Computed values

[r2SCAN+rVV10] monoclinic TaSb2 (20-1) covered by hexagonal Zr3Al3C5 (0001): work of separation W_sep = 2.01 J/m^2, d_min (film–substrate) = 2.65 Å, contact potential difference = -2.05 eV
[a dielectric-dependent hybrid with spin–orbit coupling] PbHfO3/PbZr0.75Hf0.25O3 on PrScO3(001): valence band offset Ev(PbHfO3) − Ev(PbZr0.75Hf0.25O3) = 0.049 eV, calculated band gap Eg of PbHfO3 = 3.424 eV, calculated band gap Eg of PbZr0.75Hf0.25O3 = 2.901 eV
[r2SCAN+rVV10] I-42d MgGeAs2(110) on I-42d CdGeAs2(110), fit 3 (remark: this method missed its lab check): valence band offset Ev(MgGeAs2) − Ev(CdGeAs2) = -0.27 eV, conduction band offset Ec(MgGeAs2) − Ec(CdGeAs2) = 0.82 eV
[r2SCAN+rVV10] NiAl (110) in contact with VB (111) (CrB structure): work of separation W_sep = 4.06 J/m^2, effective work of adhesion min(W_sep, 2γ_metal) = 4.00 J/m^2, Young's contact angle = 0 deg, interfacial separation = 1.77 Å
[r2SCAN+rVV10] cubic Co2MnSi (110) covered by cubic TaIr3 (110): work of separation W_sep = 5.21 J/m^2, d_min (film–substrate) = 2.44 Å, contact potential difference = -0.24 eV
[r2SCAN+rVV10 with HSE06 band edges] MoxW1−xS2 (x = 0.75)/GaSe heterobilayer (remark: this method failed a lab check: barrier for holes): valence band offset Ev(GaSe) − Ev(Mo0.75W0.25S2) = -0.185 eV
[dielectric-dependent PBE0] a-Ta0.8Hf0.2O2.4–Si interface (remark: a learned potential made the glass; this method failed its lab check): calculated band gap of the dielectric = 5.757 eV
[a dielectric-dependent hybrid with spin–orbit coupling] Ca0.5Pb0.5Zr0.5Sn0.5O3/SrZrxHf1−xO3 (x = 0.75) heterojunction (substrate: Ca0.5Pb0.5Zr0.5Sn0.5O3(001)) (remark: this method failed a lab check: barrier for electrons): conduction band offset Ec(SrZr0.75Hf0.25O3) − Ec(Ca0.5Pb0.5Zr0.5Sn0.5O3) = 0.246 eV